DFT results

1. the reaction NiO(acac)* → NiO* + acac* on Ni(111), acac: acetylacetonate: harmonic transition-state theory on optB88-vdW//rev-vdW-DF2 (remark: the same calculation in rev-vdW-DF2 missed its lab check on barriers; the saddle has no imaginary mode on a rigid slab; DFT didn't follow the whole path) 200 °C forward rate constant, log10(k/s⁻¹) 3.3, 300 °C forward rate constant, log10(k/s⁻¹) 4.9, 400 °C forward rate constant, log10(k/s⁻¹) 6.0, log10 of the reverse rate constant in s⁻¹ at 300 °C, per site at unit coverages 11.3
2. 4H-SiC (space group P6<sub>3</sub>mc), substitutional N on the C site complexed with substitutional P on the C site, 4H polytype, charge +1, spin 1/2, on the hexagonal site of C and the hexagonal site of C, about C1 symmetry, nucleus: Si with 2 C at 1.85 Å, 1 N at 1.88 Å and 1 P at 2.20 Å, with the most spin: DFT-HSE06 (remark: sensitive to the k-mesh; the isotropic part lacks core polarization) isotropic HFCC of ²⁹Si -93.4 MHz, axial spin-dipolar term b of the ²⁹Si A-tensor (A∥ = a<sub>iso</sub> + 2b) -24.7 MHz
3. BuSH adsorbed on β-Si3N4(0001) with 6.0 NH2 and 6.0 NH per nm², coverage 0.67 per nm², intact: r²SCAN+rVV10 q<sub>ads</sub> (Bader, net) -0.01 e, ΔE<sub>vac</sub> on adsorption -0.05 eV
4. isolated neutral Y–Sn diatomic system, lowest electronic state found: scalar-relativistic r²SCAN highest occupied molecular orbital energy at a separation of 1.3 Å -3.60 eV, highest occupied molecular orbital energy at a separation of 1.4 Å -3.18 eV, highest occupied molecular orbital energy at a separation of 1.5 Å -3.78 eV, highest occupied molecular orbital energy at a separation of 1.6 Å -3.76 eV, highest occupied molecular orbital energy at a separation of 1.8 Å -3.79 eV, highest occupied molecular orbital energy at a separation of 2 Å -3.90 eV
5. α-quartz SiO<sub>2</sub>, substitutional B on the Si site complexed with an O vacancy defect, charge 0, C1 symmetry, local vibrational mode: the 2nd highest of 4: PBEsol at r²SCAN's lattice (remark: its lab check passed, but had no case like this) ω<sub>harm</sub> 1325 cm-1
6. zinc-blende SiGe, Ge vacancy defect, an ordered alloy, charge -3, spin 1/2, about C2v symmetry, nucleus: Si with 4 Ge at 2.41 to 2.46 Å, 4.39 Å from the atom with the most spin, mean of 2 alike: r²SCAN on HSE06 geometries (remark: a lower, rearranged state exists; the state is in doubt) spin density integrated over the atom's Voronoi cell 0.045 electrons
7. bixbyite In<sub>2</sub>O<sub>3</sub> (space group Ia-3), In vacancy defect complexed with an O vacancy defect, charge 0, spin 1/2, on the In site with 6 O at a mean 2.19 Å, about C1 symmetry, nucleus: In with 6 O at 2.13 to 2.25 Å, 2.25 Å from the atom with the most spin: r²SCAN on HSE06 geometries (remark: this charge is never the stable one; the isotropic part lacks core polarization) A<sub>iso</sub>(¹¹⁵In) -73.2 MHz, axial hyperfine parameter b for indium-115 (with A∥ = a + 2b) -2.69 MHz
8. Mo(110) (clean surface), O atom (bonded to C, and to 2 Mo of the surface; one of 2 alike) of intact adsorbed Mo(CO)6, coverage 0.89 per nm²: r²SCAN ΔSCF on r²SCAN+rVV10 geometries (remark: not checked against measurements; partly dissociated, with a bond stretched by over 18%) chemical shift ΔE<sub>b</sub> of the O 1s photoelectron line against C-bonded O in Mo hexacarbonyl vapour, on adding the substrate's work function before adsorption -4.00 eV, initial-state part of the O 1s shift (relative to O bonded to C in gaseous hexacarbonylmolybdenum, after adding the adsorbate-free surface's work function) -0.94 eV, final-state (screening) part of the O 1s shift (relative to O bonded to C in gaseous hexacarbonylmolybdenum, after adding the adsorbate-free surface's work function) -3.06 eV
9. inward diffusion of O at the Al-terminated γ-TiAl(110) surface, indices of the four-atom cell, the most weakly bound atom of an adsorbed layer of 4.4 O atoms/nm² (3 per cell), with the others left on the surface, from its most stable site on the surface to that up to 2.15 Å deep: rev-vdW-DF2 + harmonic transition-state theory (remark: not checked against measurements; the shallow and deep sites lie at nearly one depth) log₁₀(k/s⁻¹) at 200 °C -1.7, log₁₀(k/s⁻¹) at 300 °C 0.9, log₁₀(k/s⁻¹) at 400 °C 2.7
10. Si(111), with one H on each top Si atom, then modified (H replaced by F: 2.6 per nm²), recoil ejection of SiF from the surface, kick along the outward normal to the group SiF as a whole, which has 3 Si-Si bonds to the surface and whose Si lies 1.62 Å below the highest atom, 1.15 nm² cell at 0 K: DFT-r2SCAN (remark: on a coarse k-mesh that may miss the band edges) computed slab E<sub>g</sub> before the momentum kick 1.42 eV
11. a-In–Ga–Zn–O with cation ratio In:Ga:Zn = 1:1:4, Zn atom (bonded to 4 O and 1 H; to 4 O without the defect; 2.23 Å from the defect) at an O vacancy holding one H (charge -1; as H on metal; the missing O was bonded to 1 In and 3 Zn; nearest metals Zn at 1.6 Å, Zn at 1.8 Å, In at 2.0 Å, Zn at 2.1 Å and Zn at 3.5 Å): HSE06 on r²SCAN geometries (remark: such values missed their lab check; a learned potential made the glass; it may ionize in a larger cell; metals trap two of the electrons, and in HSE06 such forms are almost never as stable as charge +1) ⁶⁷Zn quadrupolar coupling constant C_Q -20.2 MHz
12. formation of AlH* and N(CH<sub>3</sub>)<sub>3</sub>* from AlH(N(CH<sub>3</sub>)<sub>3</sub>)* on the (111)-oriented Rh surface: optB88-vdW//rev-vdW-DF2 (remark: the same calculation in rev-vdW-DF2 missed its lab check) activation barrier relative to the adsorbed reactant 1.10 eV
13. gaseous SiH2, name: silylene: ωB97M-V//ωB97X-D3(BJ) weight of Si-centered 3p orbitals in the vertical-ionization hole orbital 58 %, weight of Si-centered 3s orbitals in the vertical-ionization hole orbital 24 %, weight of H-centered 1s orbitals in the vertical-ionization hole orbital 15 %, √⟨r²⟩ of the orbital emptied upon vertical ionization 1.5 Å
14. amorphous HfO<sub>2</sub> at zero adsorbate coverage, reaction Hf* + 4 Hacac(g) → Hf vacancy holding 4 H + Hf(acac)4(g) at a top Hf atom (originally bonded to 5 O), 1.19 nm² cell: RPBE//r²SCAN+rVV10 (remark: r2SCAN+rVV10 missed its lab check on which materials etch; one patch of a glass that a learned potential made) overall energy of reaction per atom etched -1.95 eV
15. a-InGaZnO<sub>4</sub> cooled at a rate of 270 × 10¹² K/s, O atom (bonded to 3 In and 1 Zn; 2.86 Å from the defect) at an O vacancy holding one H (charge -1; as H on metal; the missing O was bonded to 2 In and 2 Zn; nearest metals Zn at 1.8 Å, In at 2.1 Å, Zn at 2.1 Å, In at 2.4 Å and Ga at 3.3 Å): DFT-r2SCAN (remark: such values missed their lab check; a learned potential made the glass; it may ionize in a larger cell; metals trap two of the electrons, and in HSE06 such forms are almost never as stable as charge +1) ¹⁷O C_Q -1.43 MHz, quadrupole asymmetry parameter η 0.42
16. amorphous In-Zn mixed oxide with a molar In-to-Zn ratio of 2:1, O atom (bonded to 3 In; 3.11 Å from the defect) at interstitial H (charge -1; as H on metal; nearest metals In at 1.9 Å, In at 2.1 Å, In at 3.6 Å, In at 3.7 Å and In at 3.8 Å): HSE06 on r²SCAN geometries (remark: such values missed their lab check; a learned potential made the glass; usually not the lowest form at this charge) ¹⁷O C_Q 4.97 MHz